Calculated properties

r2SCAN meta-GGA gives a self-trapped hole in scheelite-type BaWO4 [I41/a] an E_ST of 0.60 eV, a level energy relative to the VBM (E − E_VBM) of 2.28 eV, a strain energy of the distorted lattice of 1.68 eV and an activation energy for hopping of 0.11 eV.
r2SCAN meta-GGA predicts that a (112̄0) slab of ScRuGe [P6̄2m, No. 189] (top layer Sc, then 3 Ge) has a work function Φ of 4.30 eV.
r2SCAN+U predicts that a (100) slab of magnesiochromite (magnesium chromite) (top layer a half layer of Cr, then 2 O) has an E_surf of 2.92 J/m2.
r2SCAN meta-GGA gives the (001) surface of Na2TiGeO5 [P4/nmm] (ending in half a plane of Na over O, from the bulk band edges) an electron affinity of -0.25 eV.
r2SCAN+rVV10 with HSE06 band edges predicts that sulfur-site oxygen (O_{S}) in rocksalt strontium sulphide [Fm3̄m, No. 225] has an unpaired-spin count for q = +1 of 1 and an unpaired-spin count for q = 0 of 0.00.
r2SCAN meta-GGA predicts that the (01-12) surface of Ba3Sc4O9 [R-3m] (ending in half a plane of BaO over O, from the bulk band edges) has an electron affinity of 0.40 eV.
r2SCAN meta-GGA predicts that a (110) slab of Cu₂ZnSiSe₂S₂ [C2, No. 5] (top layer a half layer of Zn, then Se and, on the other side, top layer a half layer of Zn, then S) has an average surface formation energy of 0.55 J/m2 and a mean surface stress (f_xx + f_yy)/2 (tension positive) of -0.3 N/m.
HSE06 hybrid DFT gives a (001) slab of Bi₂Si₂O₇ [C2/m, No. 12] (top layer a half layer of Bi, then 3 O, from the bulk band edges) an IP of 4.44 eV.
r2SCAN with HSE06 band edges predicts that the sodium self-interstitial (Naᵢ) in Na₂Li(NH₂)₃ [P4₂/m, No. 84] (in equilibrium with the phases into which the crystal would decompose) has a formation energy at the VBM for charge state +1 of -2.34 eV and a formation energy at the VBM for charge state 0 of 1.63 eV.
r2SCAN meta-GGA predicts that the fluorine–niobium complex (Fᵢ–Nb_{Zr}) in monoclinic zirconium oxide [P2₁/c, No. 14] (remark: Nb_Zr–F_i can rearrange into a lower defect; F_i can rearrange into a lower defect) has an E_bind ((Nb_{Zr}-Fᵢ)⁰ formed from Nb_{Zr}⁺ + Fᵢ⁻, > 0 is attractive) of 0.25 eV, an E_bind ((Nb_{Zr}-Fᵢ)⁻ formed from Nb_{Zr}⁰ + Fᵢ⁻, > 0 is attractive) of 0.11 eV and an E_bind ((Nb_{Zr}-Fᵢ)²⁻ formed from Nb_{Zr}⁻ + Fᵢ⁻, > 0 is attractive) of 0.02 eV.
r2SCAN with HSE06 band edges gives gallium-site chromium (Cr_{Ga}) in α-Ga₄GeO₈ (site 4i at 0.24 0 0.64) (remark: further charges may be stable) a (+/0) defect level above the top of the valence band of 1.64 eV and a (+/0) defect level below the bottom of the conduction band of 2.61 eV.
HSE06 on a learned potential's paths predicts that silver hopping between interstitial positions in Ag₂GeS₃ [Cmc2₁, No. 36] (ion charge: 1, path: the easiest) has a migration barrier of 0.03 eV.
r2SCAN meta-GGA predicts that a neutral carbon vacancy (V_{C}) in Ti₃C₂N [Immm, No. 71] (C-rich) has a formation energy of 0.84 eV.
HSE06 hybrid DFT predicts that a tellurium vacancy (V_{Te}) in La₂MgZnTe₅ [Cmc2₁, No. 36] (site 4a at 0 0.29 0.02) (remark: further charges may be stable) has a (2+/+) defect level above the top of the valence band of 1.12 eV, a (2+/+) defect level below the bottom of the conduction band of 0.26 eV, a (+/0) defect level above the top of the valence band of 1.30 eV and a (+/0) defect level below the bottom of the conduction band of 0.08 eV.
r2SCAN meta-GGA predicts that the As–Cr exchange defect in Cr₄As₃ [Cm, No. 8] (charge: 0) has an E_f (close antisite pair) of 2.86 eV.
r2SCAN+rVV10 with HSE06 band edges predicts that magnesium-site lithium (Li_{Mg}) in chalcopyrite MgGeSb₂ has a (0/-) defect level above the top of the valence band of 0.02 eV and a (0/-) defect level below the bottom of the conduction band of 0.98 eV.